Computed values

At the r2SCAN level, hexagonal intermetallic La3Mg3Ni2Ag(11-21) (P-62m) (non-spin-polarized) shows a surface energy of 0.88 J/m2. At the r2SCAN level, cubic Ag3PO4 (P-43n) shows an electronic permittivity by r2SCAN of 4.10. At the r2SCAN+rVV10 level, the (112) surface of LaGeTe (I4/mmm) (remark: perhaps lowered by a distortion) shows a surface energy of 0.30 J/m2. At the PBE level, cubic intermetallic Li2PtSn(1 1 0) (F-43m) shows a surface energy of 0.80 J/m2. According to r2SCAN, orthorhombic potassium sodium aluminum oxide (K4NaAlO4) (I222) has an energy of formation of -1.90 eV/atom. At the PET-MAD, on structures that it relaxed and DFT didn't level, a (1 0 0) slab of monoclinic titanium molybdenum ruthenium phosphide (TiMoRu2P2) (P21/m) (remark: on (100), nearest to Ti) shows a barrier to splitting gaseous N2 by a learned potential, which relaxed the structures of 0.11 eV, a barrier to splitting adsorbed N2 by a learned potential, which relaxed the structures of 1.34 eV and a transition-state energy for splitting N2 by a learned potential, which relaxed the structures of 0.11 eV. At the r2SCAN+rVV10 level, orthorhombic K2SiAs2 (Ibam) shows a volume of 29.0 Å³/atom. At the r2SCAN+rVV10 level, rhombohedral TlBO3 (R-3c) shows a volume of 11.4 Å³/atom. According to r2SCAN, orthorhombic yttrium zirconium carbide (Y3Zr5C7) (Pmmm) has a volume of 15.1 Å³/atom. At the r2SCAN level, cubic copper titanium selenide (Cu4TiSe4) (P-43m) shows an electronic permittivity by r2SCAN of 9.61. Measurements on BaTiO3 (phase not stated) find a density of 5.9873 g/cm³ (powder, X-ray density, calcined at 900 C, X-ray diffraction). At the r2SCAN+rVV10 level, orthorhombic barium titanium oxide (BaTiO3) (Pbcm) (non-spin-polarized) shows a density of 4.96 g/cm³ and a cohesive energy of 6.49 eV/atom. According to r2SCAN+rVV10, tetragonal potassium magnesium phosphide (KMgP) (P4/nmm) has an energy of formation of -0.82 eV/atom. At the HSE06+D3 level, hexagonal CsAs4O6F (P6/mmm) shows a computed band gap of 4.79 eV. At the PBEsol level, Si: silicon with 2 Cu and 1 H added, and 1 Si removed, in charge state +1, structure 18c901 shows an energy from the start of -1.44 eV. According to PBE-D4, ATO-framework SiO2 at T = 295 K and P = 8 bar (CF4/N2 mixture with 10% CF4, desorption pressure 0.02 bar) has a working capacity of 0.521 mmol/g and a share released of 57.6 %. According to r2SCAN+rVV10, rhombohedral Ga2SeS(11-20) (R3m) has a semilocal ionisation energy of 5.04 eV and a semilocal electron affinity of 3.57 eV. At the HSE06+D3 level, tetragonal Pb2TlO2Br (P4mm) shows a net moment of 0.00 μB/atom. At the r2SCAN+rVV10 level, KGeI3 (R3c) shows an energy of formation of -0.83 eV/atom. At the PBE level, trigonal barium yttrium gold germanide (BaY2Au3Ge3) (P3m1) shows a volume of 23.6 Å³/atom. According to r2SCAN, monoclinic TlKCO3 (C2/c) has a binding energy of a hydrogen-like donor of 144.63 meV, an orbital radius of a hydrogen-like donor of 4.4 Å and a static permittivity that screens a point charge of 13.7. According to RPBE, orthorhombic intermetallic ErCoGa2(0 1 0) (Cmcm) has an adsorption energy of C by RPBE of 2.50 eV. At the r2SCAN+rVV10 level, the (110) surface of CsBePS4 (I-4) shows a surface energy of 0.28 J/m2. At the HSE06 level, tetragonal rubidium actinium molybdenum oxide (RbAcMo2O8) (I-4) shows a computed band gap of 5.11 eV. At the r2SCAN level, barytocalcite BaCaC2O6 shows an electronic permittivity by r2SCAN of 2.73. At the LDA level, AlSb on AlGa3Sb4 (ε = +0.9%) with cation-first stacking (remark: positive if it keeps its carrier in the second material) shows a valence band offset of 0.319 eV and a conduction band offset of 0.771 eV. According to r2SCAN, C15 Ni2Ca has a density of 5.80 g/cm³, an energy above competing phases of -19 meV/atom, a cohesive energy of 3.92 eV/atom and a states at Fermi level of 0.74 per eV per atom. At the HSE06 level, tetragonal potassium sodium tantalum telluride (KNa2TaTe4) (I-42m) shows a computed band gap of 1.44 eV. According to r2SCAN, Ni4B3 (C2/c) has a net moment of 0.00 μB/atom. According to HSE06, BaSrHgTe3 (Pnma) has a computed band gap of 1.68 eV. At the r2SCAN level, tetragonal barium tantalum oxide (Ba3Ta2O7) (I4/mmm) shows an energy of formation of -3.09 eV/atom. According to r2SCAN+rVV10, monoclinic osmium germanide (OsGe2) (C2/m) has a volume of 15.6 Å³/atom. At the r2SCAN level, tetragonal terbium ruthenium germanide (TbRu2Ge2) (I4/mmm) shows a density of 9.52 g/cm³, an energy above competing phases of -88 meV/atom and a states at Fermi level of 0.44 per eV per atom.